{"compound": "CdAlAsS", "space_group": "R3m", "method": "LDA", "remark": "without LO-TO splitting", "highest zone-center phonon [cm⁻¹]": 414}
{"compound": "RbNa4CuO2Se", "space_group": "P4/mmm", "method": "PBEsol", "calculated band gap [eV]": 1.35}
{"compound": "Fe2PtPd", "space_group": "P4/mmm", "method": "r²SCAN", "volume [Å³ per atom]": 13.8}
{"compound": "TiNbCAs", "space_group": "P-6m2", "method": "PET-OMat-S (machine-learned potential)", "remark": "without LO-TO splitting", "highest zone-center phonon [cm⁻¹]": 581}
{"compound": "Mg4HgSeTe4", "space_group": "Imm2", "method": "r²SCAN", "electron effective mass [electron masses]": 0.22}
{"compound": "Ag2ZnGeTe4", "space_group": "I-4", "method": "PBEsol", "remark": "without LO-TO splitting", "highest zone-center phonon [cm⁻¹]": 212}
{"compound": "ordered PdNi2Zn0.5Cd2.5", "space_group": "I4/mmm", "method": "PBEsol", "density of states within about 0.4 eV of the Fermi level [states/eV per atom]": 0.419, "shear modulus (Hill average) [GPa]": 42.51, "Young's modulus (Hill average) [GPa]": 115.9, "highest zone-centre vibration of the computed cell [cm⁻¹]": 232.6, "energy of mixing from PdNi2Zn3 and PdNi2Cd3 in the P4/mmm structure [meV/atom]": 10.79, "Poisson's ratio (Hill average)": 0.363}
{"compound": "Ti3N", "space_group": "Cmmm", "method": "PBEsol", "Poisson's ratio (Hill average)": 0.304, "longitudinal speed of sound in a polycrystal [km/s]": 6.965, "transverse speed of sound in a polycrystal [km/s]": 3.695, "elastic Debye temperature [K]": 517.7}
{"compound": "tungsten digermanide", "space_group": "I4/mmm", "system": "+1% [110] uniaxial strain, lateral dimensions fixed", "method": "HSE06", "density of states within about 0.2 eV of the Fermi level [states/eV per atom]": 0.105, "energy relative to the unstrained cell [meV/atom]": 1.919, "uniaxial stress, positive in tension [GPa]": 4.162}
{"compound": "Zr6PtSb2", "space_group": "P-62m", "system": "+3.6% (11-20) biaxial strain, out-of-plane dimension fixed", "method": "SevenNet-l3i5 (machine-learned potential)", "energy relative to the unstrained cell [meV/atom]": 37.85, "mean in-plane stress, positive in tension [GPa]": 6.975}
{"compound": "Sc4HfTaCo6", "space_group": "I4/mmm", "method": "SevenNet-0 (machine-learned potential)", "bulk modulus [GPa]": 130}
{"compound": "In4NAs3", "space_group": "Amm2", "system": "in the In4NP3 lattice", "method": "PET-MAD-S 1.6 (machine-learned potential)", "remark": "without LO-TO splitting", "highest zone-center phonon [cm⁻¹]": 486}
{"compound": "HgCd3S4", "space_group": "P-4m2", "method": "PET-OMAD-S (machine-learned potential)", "mean lattice thermal conductivity at 300 K [W/(m K)]": 2.746, "lattice thermal conductivity across the c axis at 300 K [W/(m K)]": 3.160, "lattice thermal conductivity along the c axis at 300 K [W/(m K)]": 1.917, "mean lattice thermal conductivity at 300 K with a single isotope of each element [W/(m K)]": 2.799}
{"compound": "CuZnHgBO4", "space_group": "I-4", "method": "HSE06", "calculated band gap [eV]": 0.00}
{"compound": "KInSe2", "space_group": "P-3m1", "method": "vdW-DF3-opt1", "elastic constant C13 [GPa]": 20.14, "elastic constant C33 [GPa]": 78.16, "elastic constant C44 [GPa]": 22.64, "Poisson's ratio (Hill average)": 0.269, "longitudinal speed of sound in a polycrystal [km/s]": 3.828, "transverse speed of sound in a polycrystal [km/s]": 2.153}
{"compound": "CdHg5Te6", "space_group": "P3m1", "system": "[0001] axis strained uniaxially by -1.6%", "method": "r²SCAN", "mean transverse strain [%]": 0.489}